## Sr2CaO3 (P-3m1), +2.4% biaxial strain in the (0001) plane
revPBE+D3 results
volume: 16.7 Å³/atom

## FeZn5O6 (Cm)
r2SCAN meta-GGA results
largest spin moment on one atom: 3.337 μB

## ScHf2Nb (Pmm2), +1.5% biaxial strain in the (001) plane, other dimensions held
MACE-MPA-0 (machine-learned potential) results
energy relative to the unstrained cell: 7.483 meV/atom
mean in-plane stress, positive in tension: 3.569 GPa

## CdZn2S3 (R3), -2% biaxial strain in the (0001) plane
PET-MAD-S 1.6 (machine-learned potential) results
volume: 20.9 Å³/atom

## PtCoPd (P3m1), on the lattice of FeCoPd
DFT (PBE) results
density of states within about 0.2 eV of the Fermi level: 1.024 states/eV per atom
mean Fermi velocity: 3.831 10⁵ m/s
spin polarisation near the Fermi level: -60.06 %
largest spin moment on one atom: 1.922 μB

## HfZr3O8 (P-4m2)
MACE-MPA-0 (machine-learned potential) results
volume: 11.6 Å³/atom

## GeS (P63mc)
WC results
remark: doubtful: it includes the strain energy of another functional's geometry
energy relative to the rocksalt structure: 173.1 meV/atom

## Zr2WHfSi4 (Pm)
r2SCAN meta-GGA results
density of states within about 0.2 eV of the Fermi level: 0.435 states/eV per atom

## W2Se3S, sheet
HSE06@PBE results
calculated band gap: 2.07 eV

## GaAlN2 (P3m1), -2.25% uniaxial strain along [0001], other dimensions held
HSE06@PBE results
calculated band gap: 4.18 eV

## TaMoS2Se2, isolated sheet
PW91 results
density of states within about 0.2 eV of the Fermi level: 0.511 states/eV per atom

## HfNb2TiO8 (Pm), +2.4% uniaxial strain along [100]
SevenNet-0 (machine-learned potential) results
energy relative to the unstrained cell: 2.404 meV/atom
uniaxial stress, positive in tension: 2.860 GPa

## AsRuO3 (R3m), +0.8% biaxial strain in the (0001) plane
DFT-LDA results
density of states within about 0.2 eV of the Fermi level: 0.603 states/eV per atom
energy relative to the unstrained cell: 0.985 meV/atom
mean in-plane stress, positive in tension: 1.673 GPa

## SnPtS4 (C2/m)
optB88-vdW results
volume: 21.7 Å³/atom

## Ti3Al5 (Pmmm), +1.5% biaxial strain in the (001) plane
EAM (force field) results
volume: 16.9 Å³/atom

## zinc-blende SiGe (F-43m)
DFT (PBEsol) results
calculated smallest direct gap: 1.576 eV